Q: What does r²SCAN give for the (101̄0) WPt₅ surface [R32, #155] (8.3 Å film)?
A: The work function is 5.1 eV.

Q: What does HSE06 give for a (10-11) film of MgZr2 (about 14 Å thick, with In for the outermost Mg)?
A: The work function is 3.9 eV.

Task: estimate the r2SCAN+rVV10 result for the (110) Co₂Pd₃Ni₄ surface [C2/m, #12] (10.2 Å film).
Answer: work function 4.6 eV

Task: estimate the LDA result for the (112̄0) delta-Al₃Ni₂ surface (8.0 Å film).
Answer: work function 4.9 eV

Task: estimate the HSE12s+SOC result for the (11-20) surface of Bi2AsS [R-3m] (6.0 Å film).
Answer: work function 4.5 eV

Task: estimate the r2SCAN+D3(BJ) result for the (100) Y₃Pd₂ surface [P4/mbm, #127] (15.4 Å film).
Answer: work function 3.4 eV

Q: What does r2SCAN+D3(BJ)-ATM give for the (101) Lu₂BiO₂ surface [I4/mmm, #139] (3.6 Å film)?
A: The work function is 3.7 eV.

Task: estimate the r²SCAN result for the (100) HfTi₂N₂ surface [Immm, #71] (9.3 Å film).
Answer: work function 3.2 eV

Q: What does GGA-PBEsol give for a (100) thin film of VWRu (about 8 Å thick, with Os for the outermost Ru)?
A: The work function is 4.2 eV.

Task: estimate the GGA-PBEsol result for the (110) Li₂ZnSi surface [F4̄3m, #216] (6.3 Å film).
Answer: work function 3.2 eV

Q: What does GGA-PBEsol give for the (110) IrRh surface [Pmmn, #59] (6.6 Å film)?
A: The work function is 5.3 eV.

Task: estimate the r²SCAN result for the (101̄0) FeCo₃Pd₂ surface [P3̄m1, #164] (9.1 Å film).
Answer: work function 4.6 eV

Task: estimate the TASK result for a (100) film of ScZrIn (about 8 Å thick, with Ga for the outermost In).
Answer: work function 2.7 eV

Q: What does r²SCAN give for the (100) YCuBi₂ surface [P4/nmm, #129] (6.7 Å film)?
A: The work function is 4.2 eV.

Task: estimate the HISS result for the (100) Zr₂TiSi₂ surface [P4/mbm, #127] (3.4 Å film).
Answer: work function 3.6 eV

Q: What does LDA give for a nanosheet of WReSSe₃ [Pmn2₁, #31] (1 layer) (remark: doubtful: the cells may differ in a second way, such as a distortion that only some of them made, so their differences needn't come from the stated change)?
A: The work function is 4.5 eV.

Task: estimate the LDA result for the (112̄0) CuAl₃ surface [R3̄m, #166] (5.6 Å film).
Answer: work function 4.2 eV

Q: What does GGA-PBEsol give for the (010) HfCoAs surface [Pnma, #62] (9.4 Å film)?
A: The work function is 4.3 eV.

Q: What does r2SCAN+SOC give for the (001) Pd₇Cu₄In surface [P1̄, #2] (19.8 Å film)?
A: The work function is 4.9 eV.

Task: estimate the HSE06 result for the (101̄0) TaIrRh surface [P6₃/mmc, #194] (7.6 Å film).
Answer: work function 3.9 eV

Task: estimate the r²SCAN result for the (010) MnFe₃Co surface [Cm, #8] (7.9 Å film) (remark: doubtful).
Answer: work function 4.6 eV

Task: estimate the HSE12s result for a (110) thin film of ordered Mg₀.₈Zn₀.₂Ag (about 9 Å thick, with In for the outermost Mg).
Answer: work function 4.4 eV

Task: estimate the HSE06 result for the (100) MnNiCu₂ surface [I4̄m2, #119] (5.4 Å film).
Answer: work function 4.2 eV

Q: What does r2SCAN+rVV10 give for the (11-20) surface of ScSe [P-6m2] (9.0 Å film)?
A: The work function is 3.3 eV.

Task: estimate the LDA result for the (11-20) surface of MnHgTe2 [R-3m] (7.6 Å film).
Answer: work function 4.7 eV

Task: estimate the HSE06 result for the (101̄0) MnCoGe surface [P6₃/mmc, #194] (3.5 Å film) (remark: doubtful).
Answer: work function 4.6 eV

Task: estimate the r2SCAN+D3(BJ) result for the (101) YB₂C₂ surface [I4/mcm, #140] (10.6 Å film).
Answer: work function 3.1 eV

Q: What does GGA-PBEsol give for a (110) film of Pd3In2Sb (about 12 Å thick (on the ordered crystal's own axes))?
A: The work function is 4.5 eV.

Q: What does r²SCAN give for a (100) thin film of Zr₂PdNi₂ (about 10 Å thick (on the ordered crystal's own axes), with Au for the outermost Ni)?
A: The work function is 3.8 eV.

Q: What does TASK give for the (001) AgCuO₂ surface [P2₁/c, #14] (12.0 Å film)?
A: The work function is 5.2 eV.

Task: estimate the GGA-PBEsol result for the (101̄0) CrIr₂ surface [P6̄2m, #189] (18.5 Å film).
Answer: work function 5.1 eV

Task: estimate the BEEF-vdW result for a (001) thin film of Au₄Cu₂Zn₃ (about 12 Å thick (on the ordered crystal's own axes), with Pd for the outermost Au).
Answer: work function 4.7 eV